{"formula": "WRh", "case": "(110) film, about 8 Å thick ({100} on the underlying cubic axes), with Co for the outermost Rh", "xc": "r2SCAN meta-GGA", "electronic DOS in a window of about ±0.2 eV centered on the Fermi energy [states/eV per atom]": 0.782, "spin polarisation near the Fermi level [%]": -24.59, "largest single-site spin moment (m_max) [μ_B]": 1.605}
{"formula": "(100)-oriented Sc2Se surface", "sg": "Pnma", "case": "14.4 Å thin film", "xc": "vdW-DF3-opt1", "electronic DOS in a window of about ±0.2 eV centered on the Fermi energy [states/eV per atom]": 1.102}
{"formula": "Hf2ZrC2N", "sg": "P-3m1", "xc": "DFT (PBEsol)", "electronic DOS in a window of about ±0.2 eV centered on the Fermi energy [states/eV per atom]": 0.165, "GH [GPa]": 192.4, "modulus of elasticity (Hill average) [GPa]": 460.6, "elastic stiffness coefficient c11 [GPa]": 507.4, "elastic stiffness coefficient c12 [GPa]": 124.6, "elastic stiffness coefficient c13 [GPa]": 131.3}
{"formula": "Ni5Si", "sg": "Cmmm", "case": "(010) surface, 10.2 Å film", "xc": "r2SCAN meta-GGA", "electronic DOS in a window of about ±0.2 eV centered on the Fermi energy [states/eV per atom]": 0.857, "largest single-site spin moment (m_max) [μ_B]": 0.466}
{"formula": "Co2N", "case": "(100)-oriented slab, ~8 Å thick, outermost Co replaced by Cu", "xc": "r2SCAN meta-GGA", "electronic DOS in a window of about ±0.2 eV centered on the Fermi energy [states/eV per atom]": 0.831}
{"formula": "(110)-oriented Fe5Ni2PdPt2 surface", "sg": "Pmmm", "case": "8.5 Å thin film", "xc": "HSE06 hybrid DFT", "remark": "doubtful: the cells may be in different spin or electronic states, so their differences needn't come from the stated change", "electronic DOS in a window of about ±0.2 eV centered on the Fermi energy [states/eV per atom]": 0.251, "spin polarisation near the Fermi level [%]": -26.27, "largest single-site spin moment (m_max) [μ_B]": 3.560}
{"formula": "S4Sc5Si", "sg": "I4/m", "xc": "r2SCAN meta-GGA", "electronic DOS in a window of about ±0.2 eV centered on the Fermi energy [states/eV per atom]": 0.424}
{"formula": "(110)-oriented ordered Mg0.5Zn0.5Zr2 surface", "sg": "P4/mmm", "case": "8.9 Å thin film", "xc": "r2SCAN meta-GGA", "electronic DOS in a window of about ±0.2 eV centered on the Fermi energy [states/eV per atom]": 1.095}